Compound & System & Method & Remark & Result \\
\hline
gaseous AlMe(SiMe3) & name: methyl(trimethylsilyl)aluminium & binary-encounter-Bethe (BEB) theory on Hartree-Fock orbitals with an ωB97M-V threshold & not checked against measurements & peak total electron-impact ionization cross section 19.2 Å²; electron energy at the peak of the ionization cross section 64 eV \\
gaseous SiHFClBr & name: bromochlorofluorosilane & binary-encounter-Bethe (BEB) theory on Hartree-Fock orbitals with an ωB97M-V threshold & not checked against measurements & peak total electron-impact ionization cross section 10.2 Å²; electron energy at the peak of the ionization cross section 74 eV \\
gaseous WO2(OH) & name: hydroxodioxotungsten & binary-encounter-Bethe (BEB) theory on Hartree-Fock orbitals with an ωB97M-V threshold & not checked against measurements; Hartree-Fock's electronic state may differ from DFT's & peak total electron-impact ionization cross section 8.13 Å²; electron energy at the peak of the ionization cross section 94 eV \\
gaseous SiMe3(NEt2) & name: (diethylamino)trimethylsilane & binary-encounter-Bethe (BEB) theory on Hartree-Fock orbitals with an ωB97M-V threshold & not checked against measurements & peak total electron-impact ionization cross section 24.8 Å²; electron energy at the peak of the ionization cross section 74 eV \\
gaseous Ge(OH) & name: hydroxogermanium & binary-encounter-Bethe (BEB) theory on Hartree-Fock orbitals with an ωB97M-V threshold & not checked against measurements & peak total electron-impact ionization cross section 5.60 Å²; electron energy at the peak of the ionization cross section 63 eV \\
gaseous Si(NMe2)3(OMe) & name: tris(dimethylamino)(methoxy)silane & binary-encounter-Bethe (BEB) theory on Hartree-Fock orbitals with an ωB97M-V threshold & not checked against measurements & peak total electron-impact ionization cross section 29.7 Å²; electron energy at the peak of the ionization cross section 78 eV \\
gaseous C2F5CH2OH & name: 2,2,3,3,3-pentafluoro-1-propanol & binary-encounter-Bethe (BEB) theory on Hartree-Fock orbitals with an ωB97M-V threshold & - & peak total electron-impact ionization cross section 11.0 Å² \\
gaseous C2F3I & name: trifluoroiodoethylene & binary-encounter-Bethe (BEB) theory on Hartree-Fock orbitals with an ωB97M-V threshold & not checked against measurements & peak total electron-impact ionization cross section 10.1 Å²; electron energy at the peak of the ionization cross section 86 eV \\
gaseous Fe(CO)3(PH3) & name: tricarbonyl(phosphine)iron & binary-encounter-Bethe (BEB) theory on Hartree-Fock orbitals with an ωB97M-V threshold & not checked against measurements; Hartree-Fock's electronic state may differ from DFT's; a ground state's spin is unsure & peak total electron-impact ionization cross section 14.8 Å²; electron energy at the peak of the ionization cross section 93 eV \\
gaseous ZrCp(NMe2)2 & name: (cyclopentadienyl)bis(dimethylamido)zirconium & binary-encounter-Bethe (BEB) theory on Hartree-Fock orbitals with an ωB97M-V threshold & not checked against measurements; Hartree-Fock's electronic state may differ from DFT's & peak total electron-impact ionization cross section 31.5 Å²; electron energy at the peak of the ionization cross section 73 eV \\
gaseous RuMeF & name: fluoro(methyl)ruthenium & binary-encounter-Bethe (BEB) theory on Hartree-Fock orbitals with an ωB97M-V threshold & not checked against measurements; Hartree-Fock's electronic state may differ from DFT's & peak total electron-impact ionization cross section 8.48 Å²; electron energy at the peak of the ionization cross section 87 eV \\
gaseous PO2H & name: hydridodioxophosphorus & binary-encounter-Bethe (BEB) theory on Hartree-Fock orbitals with an ωB97M-V threshold & not checked against measurements & peak total electron-impact ionization cross section 5.34 Å²; electron energy at the peak of the ionization cross section 94 eV \\